When Pt2PdSi(041) in Cmcm, No. 63 is calculated with r²SCAN, the surface energy is 1.59 J m⁻².
We ran r²SCAN on La4Pb3(411) in I-43d, No. 220 and found that its surface energy is 0.94 J m⁻².
When W24Mo7Ge(110) in Fm-3m, No. 225 is calculated with r²SCAN, the surface energy is 3.28 J m⁻².
We ran r²SCAN on Sc3S4(100) in I4/mmm, No. 139 and found that its surface energy is 0.52 J m⁻².